Compound  System  Theory  Remark  Result
InGaZnO4 with an amorphous structure  O atom (neighbours Zn at 2.02 Å (which has 4 O), In at 2.05 Å (5 O), In at 2.25 Å (5 O), In at 2.34 Å (6 O)), melt-quench model no. 5, without defects, 1 eV smearing, energy calibration from the experimental ZnO peak position  r2SCAN with a full core hole  such values missed their lab check; a learned potential made the glass  E_onset (O K-edge, σ = 0.25 Mb) 531.71 eV; O K-edge XAS centroid (528–548 eV) 538.17 eV; location of the 1st of 4 maxima in the O K-edge absorption cross-section 533.2 eV; O K-edge photoabsorption peak location (no. 2 of 4) 537.1 eV; energy of the 3rd of 4 peaks in the O K-edge XAS spectrum 539.7 eV; E_peak (O K-edge XAS, peak 4 of 4) 542.7 eV
amorphous In-Ga-Zn-O (In:Ga:Zn = 1:1:2)  random O atom, non-defective  LAK with a full core hole on r2SCAN geometries  such values missed their lab check; a learned potential made the glass  O K-edge XAS leading-edge position at a cross section of 0.25 Mb, averaged across the 6 absorbing atoms each bonded to 1 In, 1 Ga and 1 Zn, with 1 eV broadening and energies calibrated to the measured ZnO peak 531.89 eV; mean E_onset at the O K edge (5 sites bonded to 1 In + 3 Zn, threshold 0.25 Mb, broadening 1 eV, calibrated to expt. ZnO peak) 531.96 eV; 32-site mean of the normalised first moment M_1/M_0 of the O K-edge XAS (528–548 eV integration window, 1 eV broadening, calibrated against the measured ZnO peak) 538.51 eV; lowest O K-edge XAS centroid among 32 sites (528–548 eV window, 1 eV broadening, aligned to the experimental peak of ZnO) 537.97 eV; O K-edge NEXAFS centroid position over 528–548 eV, highest among 32 sites, after broadening by 1 eV and aligning to the peak measured for ZnO 538.94 eV; 1σ scatter in the centre of gravity of the oxygen K-edge absorption among 32 sites 0.23 eV
non-crystalline In-Zn oxide of metal composition In:Zn = 1:3  O atom (neighbours Zn at 2.04 Å (which has 4 O), Zn at 2.04 Å (5 O), In at 2.11 Å (6 O), In at 2.21 Å (6 O)), melt-quench model no. 2, without defects, 1 eV smearing, energy calibration from the experimental ZnO peak position  LAK with a full core hole on r2SCAN geometries  such values missed their lab check; a learned potential made the glass  E_onset (O K-edge, σ = 0.25 Mb) 531.74 eV; O K-edge XAS centroid (528–548 eV) 538.17 eV; location of the 1st of 2 maxima in the O K-edge absorption cross-section 534.8 eV; O K-edge photoabsorption peak location (no. 2 of 2) 538.5 eV
non-crystalline In-Ga oxide of metal composition In:Ga = 1:1  O atom (neighbours Ga at 1.86 Å (which has 4 O), In at 2.12 Å (5 O), In at 2.24 Å (6 O), In at 2.59 Å (6 O)), melt-quench model no. 2, without defects, 1 eV smearing, energy calibration from the experimental ZnO peak position  r2SCAN with a full core hole  such values missed their lab check; a learned potential made the glass  E_onset (O K-edge, σ = 0.25 Mb) 532.00 eV; O K-edge XAS centroid (528–548 eV) 538.48 eV; location of the 1st of 3 maxima in the O K-edge absorption cross-section 533.3 eV; O K-edge photoabsorption peak location (no. 2 of 3) 537.5 eV; energy of the 3rd of 3 peaks in the O K-edge XAS spectrum 546.2 eV
amorphous In-Ga-Zn-O (In:Ga:Zn = 4:2:3)  O atom (neighbours Ga at 1.83 Å (which has 4 O), In at 2.11 Å (5 O), In at 2.14 Å (5 O)), melt-quench model no. 2, without defects, 1 eV smearing, energy calibration from the experimental ZnO peak position  r2SCAN with a full core hole  such values missed their lab check; a learned potential made the glass  E_onset (O K-edge, σ = 0.25 Mb) 531.67 eV; O K-edge XAS centroid (528–548 eV) 538.07 eV; location of the 1st of 2 maxima in the O K-edge absorption cross-section 534.5 eV; O K-edge photoabsorption peak location (no. 2 of 2) 538.6 eV
amorphous In-Ga-Zn-O (In:Ga:Zn = 1:1:4)  O atom (of a hydroxyl; neighbours Zn at 2.01 Å (which has 4 O), Zn at 2.12 Å (4 O), In at 2.14 Å (5 O); H at 1.011 Å; 1.01 Å from the defect) at interstitial H (charge +1; as a hydroxyl; nearest metals Zn at 2.3 Å, Zn at 2.4 Å, Zn at 2.4 Å, In at 2.5 Å and Zn at 2.6 Å), convolved with a 1 eV broadening function, energies calibrated on the observed peak of ZnO  r2SCAN with half a core hole  such values missed their lab check; a learned potential made the glass; includes a lasting rearrangement of the glass  E_onset (O K-edge, σ = 0.25 Mb) 532.97 eV; O K-edge XAS centroid (528–548 eV) 540.29 eV; location of the 1st of 2 maxima in the O K-edge absorption cross-section 539.8 eV; O K-edge photoabsorption peak location (no. 2 of 2) 545.5 eV
amorphous In-Ga-Zn oxide (In:Ga:Zn = 5:1:6)  O atom (neighbours Ga at 1.85 Å (which has 4 O), Zn at 2.03 Å (4 O), In at 2.13 Å (5 O); 3.26 Å from the defect) at an O vacancy (charge +2; the missing O was bonded to 3 In; nearest metals In at 2.3 Å, In at 2.5 Å, In at 3.0 Å, In at 3.2 Å and In at 3.3 Å), 1 eV broadening, energy scale calibrated to ZnO's measured peak  r2SCAN with a full core hole  such values missed their lab check; a learned potential made the glass; includes a lasting rearrangement of the glass  E_onset (O K-edge, σ = 0.25 Mb) 531.63 eV; O K-edge XAS centroid (528–548 eV) 538.12 eV; location of the 1st of 2 maxima in the O K-edge absorption cross-section 533.8 eV; O K-edge photoabsorption peak location (no. 2 of 2) 537.6 eV
In2O3 with an amorphous structure  O atom (neighbours In at 2.10 Å (which has 5 O), In at 2.15 Å (6 O), In at 2.26 Å (6 O)), melt-quench model no. 2, without defects, 1 eV smearing, energy calibration from the experimental ZnO peak position  r2SCAN with a full core hole  such values missed their lab check; a learned potential made the glass  E_onset (O K-edge, σ = 0.25 Mb) 530.77 eV; O K-edge XAS centroid (528–548 eV) 537.82 eV; location of the 1st of 3 maxima in the O K-edge absorption cross-section 532.9 eV; O K-edge photoabsorption peak location (no. 2 of 3) 537.4 eV; energy of the 3rd of 3 peaks in the O K-edge XAS spectrum 543.7 eV